At the PBE0 level, Sr2ZnSn2OS6 in P-421m shows a ΔE_f of -1.3 eV atom⁻¹.
In experiments on CdTe (F-43m), the formation enthalpy is -24.33 kcal/mol (ZnS type, 298 K). According to r²SCAN, zinc-blende CdTe in F-43m has a ΔE_f of -0.6 eV atom⁻¹.
At the vdW-DF3-opt2 level, full-Heusler LiPd2Ge shows a ΔE_f of -0.6 eV atom⁻¹.
According to HSEsol, the tantalum nickel sulfide Ta2NiS5 in Cmcm has a ΔE_f of -1.1 eV atom⁻¹.